DFT results

Task: estimate the SevenNet-l3i5 (machine-learned potential) result for Fe$_{2}$HfO$_{6}$Pb (R3, No. 146).
Answer: elastic constant C44 38.01 GPa, Poisson's ratio (Hill average) 0.326, longitudinal speed of sound in a polycrystal 4.856 km/s, transverse speed of sound in a polycrystal 2.469 km/s and elastic Debye temperature 354.8 K

Q: What does DFT-PBE give for EuGa$_{2}$S$_{2}$Se$_{2}$ (Pm, No. 6)?
A: The calculated band gap is 0.00 eV.

Q: What does DFT-r2SCAN give for gold (I4/mmm, No. 139)?
A: The elastic constant C44 is 33.00 GPa.

Q: What does SevenNet-l3i5 (machine-learned potential) give for EuPbS$_{2}$ (R-3m, No. 166) (-4.5% biaxial strain in the (0001) plane, other dimensions held)?
A: The energy relative to the unstrained cell is 43.26 meV/atom and the mean in-plane stress, positive in tension is -6.387 GPa.